Task: estimate the DFT-PBE result for orthorhombic Nb$_2$BN [Cmcm, orthorhombic].
Answer: formation energy per atom -0.9 eV atom⁻¹

Task: estimate the r²SCAN+U result for triclinic CuVF$_7$ [P$\bar{1}$, triclinic].
Answer: formation energy per atom -2.5 eV atom⁻¹